We ran r2SCAN on LiAlO2 (space group I41/amd) and found that its hole mass (in the ab plane) is 1.1 m_e and its hole mass (along c) is 11 m_e. When monoclinic Ge<sub>2</sub>Nb<sub>2</sub>O<sub>7</sub> (space group P2<sub>1</sub>) is calculated with r2SCAN, the hole mass (along b) is 2.2 m_e, the hole mass (normal to the bc plane) is 2.9 m_e and the hole mass (along c) is 13 m_e. We ran r²SCAN+rVV10 on monoclinic C<sub>14</sub>H<sub>21</sub>BrO<sub>3</sub> (space group P2<sub>1</sub>) and found that its hole mass (along b) is 5.4 m_e, its hole mass (at 4° from [101]) is 6.2 m_e and its hole mass (at 14° from [10−1]) is 15 m_e. When monoclinic Ca<sub>3</sub>MgNp<sub>2</sub>N<sub>6</sub> (space group C2/m) is calculated with r2SCAN, the hole mass (along b) is 1.7 m_e and the hole mass (along c) is 13 m_e. We ran r²SCAN+rVV10 on monoclinic Fr<sub>2</sub>VSeS<sub>2</sub> (space group C2/m) and found that its hole mass (along b) is 2.2 m_e and its hole mass (at 6° from c) is 25 m_e. When orthorhombic AlPSe<sub>4</sub> (space group I222) is calculated with r²SCAN+rVV10, the hole mass (along b) is 1.2 m_e, the hole mass (along a) is 1.6 m_e and the hole mass (along c) is 2.2 m_e. When triclinic KAgS<sub>2</sub>O<sub>7</sub> (space group P-1) is calculated with r2SCAN, the hole mass (along a) is 1.1 m_e. We ran r2SCAN on monoclinic SrIrF<sub>6</sub>·2H<sub>2</sub>O (space group P2<sub>1</sub>/c) and found that its hole mass (along a) is 6.5 m_e and its hole mass (along b) is 13 m_e. When rhombohedral CoZrF6 (space group R-3) is calculated with r²SCAN+U, the hole mass (in the ab plane) is 32 m_e. When monoclinic C<sub>11</sub>H<sub>13</sub>FO<sub>4</sub> (space group C2) is calculated with r²SCAN+rVV10, the hole mass (along b) is 3.0 m_e and the hole mass (at 6° from the normal to the ab plane) is 39 m_e. When monoclinic Ba<sub>2</sub>LaWO<sub>6</sub> (space group P2<sub>1</sub>/c) is calculated with r²SCAN+U, the hole mass (at 2° from the normal to the ab plane) is 2.8 m_e, the hole mass (at 2° from a) is 6.0 m_e and the hole mass (along b) is 7.8 m_e. When C13H10BrNO2 (space group P-1) is calculated with r²SCAN+rVV10, the hole mass (along a) is 2.3 m_e and the hole mass (at 7° from the normal to the ac plane) is 46 m_e. We ran r²SCAN+rVV10 on monoclinic RbPuSnSe<sub>3</sub> (space group P2<sub>1</sub>/m) and found that its hole mass (along b) is 0.41 m_e, its hole mass (at 17° from a) is 25 m_e and its hole mass (at 17° from the normal to the ab plane) is 41 m_e. When tetragonal Fr<sub>4</sub>TcO<sub>5</sub> (space group I4) is calculated with r2SCAN, the hole mass (in the ab plane) is 7.5 m_e and the hole mass (along c) is 32 m_e. When rhombohedral BaIn<sub>2</sub>P<sub>2</sub> (space group R-3m) is calculated with r²SCAN+rVV10, the hole mass (in the ab plane) is 0.45 m_e and the hole mass (along c) is 0.069 m_e. We ran r2SCAN on tetragonal Li<sub>2</sub>SnF<sub>6</sub> (space group P4<sub>2</sub>/mnm) and found that its hole mass (in the ab plane) is 3.5 m_e and its hole mass (along c) is 4.4 m_e.